Simulation summary

amorphous In-Ga-Zn oxide (In:Ga:Zn = 5:1:6), O atom (bonded to 1 In and 3 Zn; to 3 Zn without the defect; 3.54 Å from the defect) at an O vacancy holding one H (charge +1; as H on metal; the missing O was bonded to 2 In and 2 Zn; nearest metals Zn at 2.0 Å, In at 2.2 Å, Zn at 2.2 Å, In at 2.3 Å and Ga at 3.7 Å) by HSE06 on r²SCAN geometries (remark: such values missed their lab check; a learned potential made the glass) -> quadrupole coupling C_Q of ¹⁷O -2.24 MHz
amorphous In-Ga-Zn oxide (In:Ga:Zn = 3:2:1), O atom (bonded to 2 In and 1 Ga; 3.32 Å from the defect) at an O vacancy (charge +2; the missing O was bonded to 3 In and 1 Ga; nearest metals In at 2.1 Å, In at 2.5 Å, In at 2.5 Å, Ga at 2.8 Å and Ga at 3.7 Å) by r²SCAN (remark: such values missed their lab check; a learned potential made the glass) -> quadrupole coupling C_Q of ¹⁷O 5.44 MHz, field-gradient asymmetry η 0.62
amorphous InGaZnO$_4$ (a-InGaZnO$_4$), O atom (bonded to 3 In and 1 Ga; 2.55 Å from the defect) at interstitial H (charge +1; as a hydroxyl; nearest metals In at 2.4 Å, Zn at 2.5 Å, Zn at 2.6 Å, In at 2.6 Å and Ga at 2.7 Å) by r²SCAN (remark: such values missed their lab check; a learned potential made the glass) -> quadrupole coupling C_Q of ¹⁷O 3.67 MHz, field-gradient asymmetry η 0.17
non-crystalline In–Ga–Zn oxide with [In]:[Ga]:[Zn] = 1:3:6, O atom (bonded to 2 Ga and 1 Zn; 3.59 Å from the defect) at interstitial H (charge -1; as a hydroxyl; nearest metals Zn at 2.5 Å, Ga at 2.5 Å, In at 2.6 Å, Zn at 2.6 Å and Zn at 2.9 Å) by LAK on r²SCAN geometries (remark: such values missed their lab check; a learned potential made the glass; metals trap two of the electrons, and in HSE06 such forms are almost never as stable as charge +1; includes a lasting rearrangement of the glass) -> quadrupole coupling C_Q of ¹⁷O 4.86 MHz
non-crystalline In–Ga–Zn oxide with [In]:[Ga]:[Zn] = 3:1:2, O atom (bonded to 2 In and 1 Zn; 3.94 Å from the defect) at an O vacancy (charge 0; the missing O was bonded to 1 In, 2 Ga and 1 Zn; nearest metals In at 1.7 Å, Ga at 2.0 Å, Zn at 2.1 Å, Ga at 2.2 Å and In at 3.7 Å) by HSE06 on r²SCAN geometries (remark: such values missed their lab check; a learned potential made the glass; it may ionize in a larger cell) -> quadrupole coupling C_Q of ¹⁷O 4.53 MHz
amorphous In-Ga-Zn oxide (In:Ga:Zn = 1:1:2), O atom (bonded to 1 In, 1 Ga and 1 Zn; to 1 In, 1 Ga and 2 Zn without the defect; 2.06 Å from the defect) at interstitial H (charge +1; as a hydroxyl; nearest metals In at 2.5 Å, Zn at 2.5 Å, Zn at 2.5 Å, Ga at 2.9 Å and In at 3.2 Å) by LAK on r²SCAN geometries (remark: such values missed their lab check; a learned potential made the glass; the sign means little, as η is near 1) -> quadrupole coupling C_Q of ¹⁷O 4.08 MHz
amorphous In-Ga-Zn oxide (In:Ga:Zn = 2:1:2), O atom (bonded to 2 In, 1 Ga and 1 Zn; 2.44 Å from the defect) at an O vacancy (charge 0; the missing O was bonded to 2 Ga and 1 Zn; nearest metals Ga at 1.4 Å, Ga at 1.7 Å, Zn at 2.0 Å, Zn at 3.0 Å and In at 3.2 Å) by LAK on r²SCAN geometries (remark: such values missed their lab check; a learned potential made the glass) -> quadrupole coupling C_Q of ¹⁷O -3.65 MHz
non-crystalline In–Ga–Zn oxide with [In]:[Ga]:[Zn] = 1:1:4, O atom (bonded to 1 In, 1 Ga and 1 Zn; 2.75 Å from the defect) at an O vacancy (charge 0; the missing O was bonded to 2 Ga and 1 Zn; nearest metals Ga at 1.4 Å, Ga at 1.6 Å, Zn at 1.7 Å, Ga at 3.1 Å and Ga at 3.5 Å) by r²SCAN (remark: such values missed their lab check; a learned potential made the glass) -> quadrupole coupling C_Q of ¹⁷O 4.83 MHz, field-gradient asymmetry η 0.19
amorphous Ga-Zn mixed oxide with a molar Ga-to-Zn ratio of 2:1, O atom (bonded to 2 Ga and 1 Zn; 3.61 Å from the defect) at interstitial H (charge -1; as a hydroxyl; nearest metals Zn at 2.4 Å, Zn at 2.5 Å, Zn at 2.6 Å, Zn at 2.8 Å and Ga at 2.8 Å) by LAK on r²SCAN geometries (remark: such values missed their lab check; a learned potential made the glass; metals trap two of the electrons, and in HSE06 such forms are almost never as stable as charge +1; includes a lasting rearrangement of the glass) -> quadrupole coupling C_Q of ¹⁷O 3.89 MHz
non-crystalline In–Ga–Zn oxide with [In]:[Ga]:[Zn] = 5:1:3, O atom (bonded to 2 In and 2 Zn at 1.91 to 2.35 Å), non-defective cell, melt-quench realization 1 by HSE06 on r²SCAN geometries (remark: such values missed their lab check; a learned potential made the glass) -> quadrupole coupling C_Q of ¹⁷O 3.75 MHz
amorphous Ga$_2$O$_3$ (a-Ga$_2$O$_3$), O atom (bonded to 3 Ga; to 4 Ga without the defect; 2.62 Å from the defect) at interstitial H (charge -1; as H on metal; nearest metals Ga at 1.6 Å, Ga at 2.3 Å, Ga at 2.6 Å, Ga at 2.7 Å and Ga at 3.1 Å) by HSE06 on r²SCAN geometries (remark: such values missed their lab check; a learned potential made the glass; usually not the lowest form at this charge; includes a lasting rearrangement of the glass) -> quadrupole coupling C_Q of ¹⁷O 4.75 MHz
amorphous In-Ga-Zn oxide (In:Ga:Zn = 4:2:3), O atom (bonded to 2 In and 1 Ga at 1.83 to 2.18 Å), defect-free, quenched sample 2 by HSE06 on r²SCAN geometries (remark: such values missed their lab check; a learned potential made the glass; the sign means little, as η is near 1) -> quadrupole coupling C_Q of ¹⁷O 5.47 MHz